r²SCAN+rVV10 run on bare WC(0001), ending in W, bis(ethylcyclopentadienyl)ruthenium adsorbed, 0.88 nm² of surface per supercell (remark: crowded by its periodic images; the adsorbed molecule has a nearly broken bond) finished: shortest adsorbate–surface Ru–W distance (Ru of the adsorbate, W of the surface) = 2.64 angstrom, shortest adsorbate–surface C–W distance (C of the adsorbate, W of the surface) = 2.20 angstrom, maximum adsorption-induced Ru–C bond stretching in the molecule = 48 %, Bader charge of the adsorbate = -2.18 e
r²SCAN+rVV10 run on bare W(110) surface, (1-ethyl-1,4-cyclohexadiene)(ethylbenzene)ruthenium adsorbed, 1.13 nm² of surface per supercell (remark: crowded by its periodic images; the adsorbed molecule has a nearly broken bond) finished: shortest adsorbate–surface Ru–W distance (Ru of the adsorbate, W of the surface) = 2.51 angstrom, shortest adsorbate–surface C–W distance (C of the adsorbate, W of the surface) = 2.24 angstrom, shortest adsorbate–surface H–W distance (H of the adsorbate, W of the surface) = 1.92 angstrom, maximum adsorption-induced Ru–C bond stretching in the molecule = 66 %, Bader charge of the adsorbate = -2.14 e